When a Ru atom (bonded to H and 5 C, and to O and 3 Ru of the surface) of intact adsorbed (benzene)(1,3-cyclohexadiene)ruthenium on (2×2)-O_hcp/Ru(0001) at θ_O = 0.25 (adsorbate coverage of 0.99 per nm²) is calculated with RPBE ΔSCF on r2SCAN+rVV10 geometries (remark: its lab check passed, but had no case like this; partly dissociated, with a bond stretched by over 18%; at best metastable, as a reacted form is lower; less sure for a transition metal in a compound), the Ru 3d5/2 binding energy (referenced to the Fermi level, calibrated to one measured line) is 279.69 eV and the Ru 3d5/2 CLS relative to the substrate component is -0.31 eV.